Calculated properties

According to PBE0-D3(BJ), gaseous TaCl4(hmds) (hmds: bis(trimethylsilyl)amido) has a d$_{min}$(Ta-Cl), central atom to ligand of 2.299 angstrom, a longest tantalum-chlorine distance from centre to ligand of 2.347 angstrom, a Ta-N internuclear separation (center-ligand) of 1.905 angstrom, an IAO partial charge of the central Ta atom of 1.38 e and a QTAIM charge on the central Ta of 2.63 e.
At the r²SCAN+rVV10 level, the band of the Si-H stretch of SiH3 bonded to Si (2 modes per cell) at the reacting site after the step Si2H6(g) → Si2H5* + H* (at two bonded surface atoms (bare Ge and bare Ge)) on otherwise H-saturated Ge(110) surface (1.4 nm² cell) (remark: the product may have lower forms) shows a mean bond distance of the stretching bonds of 1.485 angstrom and a k$_{∥}$ (Cartesian, interatomic, along the bond) of 16.6 eV/Å².
At the r²SCAN+rVV10 level, PCl$_{3}$/Rh(111), clean surface (coverage 1.01 per nm², intact) (remark: at best metastable, as a reacted form is lower in r2SCAN+rVV10) shows a closest bonding distance of adsorbate Cl to surface Rh of 2.49 angstrom, a closest bonding distance of adsorbate P to surface Rh of 2.10 angstrom and a largest P-Cl bond length change upon adsorption of 0.109 angstrom.
At the ωB97M-V//r²SCAN+rVV10 level, TaBr$_{5}$ on hydroxylated α-Al$_{2}$O$_{3}$(0001) with 15.3 bridging OH per nm² (coverage 0.73 per nm², reacted: TaOHBr5 (with OH from the surface, unbound)) (remark: not checked against measurements; other products may be lower) shows a reactive chemisorption energy, gas-phase reference (negative = exothermic) of -1.41 eV.
At the detailed balance with unit sticking on rev-vdW-DF2 level, TaI$_{4}$* on Si-terminated TaSi$_{2}$(10$\bar{1}$2) (remark: this method missed its lab check on binding energies) shows a log10(k$_{d}$/s⁻¹) for desorption at 200 °C of -21.6, a log10(k$_{d}$/s⁻¹) for desorption at 300 °C of -14.7 and a log10(k$_{d}$/s⁻¹) for desorption at 400 °C of -9.9.
At the DFT-LDA level, P21/c HfO$_{2}$ doped with 6.25% Si on cation sites, the dopants filling adjacent cation planes in turn perpendicular to the b axis of the polar phase (stress-free, Hf30Si2O64 cell) (remark: not checked against measurements) shows a minimum pseudocubic lattice parameter of 5.032 angstrom, a pseudocubic lattice parameter b$_{pc}$, with a$_{pc}$ ≤ b$_{pc}$ ≤ c$_{pc}$ of 5.081 angstrom and a longest pseudocubic lattice constant of 5.255 angstrom.
According to B3LYP-D4/C-PCM, TS1 for aqueous H$_{3}$PO$_{4}$-assisted Si–O hydrolysis of the SiO$_{2}$ model cluster Si(OSiH$_{3}$)$_{2}$F-OSiH$_{3}$ (3 further explicit waters, etchant at 1 mol/L, associative path; at this point: Si-O forms) has a r(Si–O_leaving) of 1.643 angstrom, an abs(ν$_{imag}$) of 86 1/cm, a length of the forming Si–O bond of 2.246 angstrom and an angle between the incoming and leaving groups at the reaction center of 81 deg.
At the BEEF-vdW on rev-vdW-DF2 geometries level, an ordered monolayer of the alcohol C4H10O (R-OH → RO* + ½ H2, R = butyl) on bare Co(0001) (4.76 molecules per nm², 1 per cell) (remark: not checked against measurements; uncertain by about 0.2 μB) shows a m$_{spin}$(coated FM slab) − m$_{spin}$(uncoated FM slab) of 0.0 μB per molecule.
At the RPBE//rev-vdW-DF2 level, the elementary step CH$_{2}$C(O)CHC(CH)O* + * → CH$_{2}$C(O)CHC(C)O* + H* on Mo(321) (remark: not checked against measurements) shows an energy change of the surface reaction, each species adsorbed on its own of -0.66 eV.
At the PBEsol ΔSCF on r²SCAN geometries level, a H$_\text{i}$ center in cubic magnesia (MgO) (Fm$\bar{3}$m) (charge +1, atom: O with 1 H at 0.98 Å and 6 Mg at 2.17 to 2.29 Å, 1.0 Å from the defect) (remark: such values missed their lab check; r2SCAN's shift here is over 25% off that measured for like bonds) shows an O 1s BE shift vs. pristine crystal of 3.01 eV.
According to r2SCAN meta-GGA, the coherent twin interface on the (10$\bar{1}$2) plane in hexagonal titanium (Ti) (P6$_{3}$/mmc) (remark: not checked against measurements) has a fault energy per unit area of 377 mJ/m².
At the ωB97M-V//r²SCAN+rVV10 level, (cyclopentadienyl)trimethoxohafnium adsorbed on a full inhibitor layer of (dimethylamino)trimethylsilane (bound by SiMe3(NMe2) + H* → SiC3H9* + C2H7N; 2.8 per nm²), less one molecule per cell, on a-SiO$_{2}$ with an OH site density of 4.1 sites/nm² (1.45 nm² cell) (remark: not checked against measurements; one patch of a glass that a learned potential made; the slab has a lower form) shows a ΔE$_{ads}$ for the molecularly adsorbed state (negative = stable) of -0.85 eV.
At the harmonic transition-state theory on r²SCAN+rVV10//rev-vdW-DF2 level, the reaction Al(CH2CHCH2)(C2H5)* → Al(CH2CHCH2)* + C2H5* on Al/Rh-terminated RhAl(110) (remark: the same calculation in rev-vdW-DF2 missed its lab check on barriers; a bond is so stretched that an adsorbate may be little more than its pieces; the path may not begin at the reactant's pose) shows a log10 k$_{f}$(200 °C) in s⁻¹ of 3.1, a log10 k$_{f}$(300 °C) in s⁻¹ of 5.0 and a log10 k$_{f}$(400 °C) in s⁻¹ of 6.3.
At the HSE06 on r²SCAN+rVV10 geometries level, polar orthorhombic (Pca21) ZrO$_{2}$ with Ti on 6.25% of the cation sites ((111) film at -1% biaxial strain, one quasi-random Zr30Ti2O64 cell, uniform polarization reversal through the tetragonal structure) shows a computed bandgap (at the transition state) of 4.9 eV.
According to RPBE//r²SCAN+rVV10, the removal of one surface atom as SiCl4(g) on Si(100) slab with Cl surface coverage of 5.1 atoms per square nanometre, built from the bare p(2×2) surface with buckled dimers (1.18 nm² cell) (remark: not checked against measurements; an upper bound) has an energy required for removal at the least strongly held site found, any ligands being taken from the surface of 4.38 eV.
According to r2SCAN meta-GGA, the 11 O atoms (those within 4 Å of the defect) at an O vacancy (charge +2; the missing O was bonded to 2 Ga and 2 Zn; nearest metals Zn at 2.1 Å, Ga at 2.3 Å, Ga at 2.4 Å, Zn at 2.4 Å and Ga at 2.9 Å) in a-InGaZnO$_{4}$ at a low density of 5.53 g/cm³ (remark: not checked against measurements; a learned potential made the glass; without the cell's charged background, about 0.2 eV higher per unit of positive charge) has a mean initial-state ΔE$_{B}$(O 1s) relative to the same atoms with no defect of 0.57 eV.
According to transition-state theory on rev-vdW-DF2//r²SCAN+rVV10, the reaction Ru(chd)(CO)3 → C9H7O3Ru* + H* (by C-H scission, on the surface's metal atoms; Ru(chd)(CO)3 = tricarbonyl(1,3-cyclohexadiene)ruthenium) at a full inhibitor layer of acetylacetone (enol) (bound by Hacac → C5H7O2* + ½ H2; 3.4 per nm²) on bare TiN(100) surface (1.78 nm² cell, gas at 10 Pa) (remark: not checked against measurements; from a constrained structure, not a true saddle; its electronic state is in doubt; the final products' energy is unknown; with estimated vibrations) has a log₁₀ of the net reaction rate per surface site (s⁻¹) at 150 °C, side reactions ignored of -58.0, a log₁₀ of the net reaction rate per surface site (s⁻¹) at 250 °C, side reactions ignored of -47.3 and a log₁₀ of the net reaction rate per surface site (s⁻¹) at 350 °C, side reactions ignored of -39.9.
According to HSE06 hybrid DFT, the N_O defect in a-In-Zn-O (In/Zn = 1/2) (at an O site originally bonded to Zn at 1.88 Å, Zn at 1.92 Å, Zn at 1.94 Å, Zn at 2.12 Å, Fermi level at the conduction band minimum, against ½N2 and ½O2) (remark: a learned potential made the glass; not checked against measurements, and a related check on crystals missed; a single hole may be bound too weakly; one site in one model) has a defect formation energy, q = 0 of 4.63 eV.
At the r2SCAN meta-GGA level, a freestanding (110) thin film (t = 0.41 nm) of cubic ruthenium monosilicide (RuSi) (Pm$\bar{3}$m) (2 atomic layers, 300 K, current along [1-10]) (remark: not checked against measurements) shows a ballistic conductance normalised to width of 5.40 G₀/nm, a specific ballistic conductance G$_{b}$/A of 1.01 ×10¹⁵ S/m², a (G$_{bal}$/A)/(G$_{bal}$/A)_bulk of 2.36 and a relative conductivity σ/σ$_{bulk}$ (constant-τ approximation, same τ for both) of 1.21.
According to ωB97X-D3(BJ), gaseous InMeCl2⁺ (doublet, cation of: dichloro(methyl)indium) has an In–C interatomic distance of 2.467 angstrom, a center-to-ligand In-Cl separation of 2.227 angstrom, an angle between the In–C and In–Cl bonds of 102 deg and a ∠Cl–In–Cl of 156 deg.
At the PBE0-D3(BJ)//ωB97X-D3(BJ) level, the gas-phase dissociation ReH3 → ReH2 + H (remark: not checked against measurements; a ground state's spin is unsure) shows a dissociation energy at 0 K of 2.60 eV.
According to optB88-vdW//rev-vdW-DF2, the dissociation of adsorbed CH$_{3}$NCH into adsorbed CH$_{3}$N and CH on the Si-terminated Mo$_{3}$Si(110) surface (remark: not checked against measurements) has an energy change of the surface reaction, each species adsorbed on its own of -0.24 eV.
At the ωB97M-V//ωB97X-D3(BJ) level, the gas-phase dissociative electron attachment e⁻ + Hf(NMe2)3(OEt) → Hf(NMe2)3⁻ + OEt (remark: not checked against measurements; a structure keeps a stray imaginary mode) shows a thermodynamic threshold energy at 0 K of 5.18 eV.
At the LAK level, tetragonal PdTa (P4/nmm) (r2SCAN structure) shows a G/A (ballistic) across (001) of 0.391 ×10¹⁵ S/m², a G/A (ballistic) across (100) of 0.680 ×10¹⁵ S/m², a G/A (ballistic) across (110) of 0.649 ×10¹⁵ S/m², a G/A (ballistic) across (101) of 0.620 ×10¹⁵ S/m² and a G/A (ballistic) across (111) of 0.629 ×10¹⁵ S/m².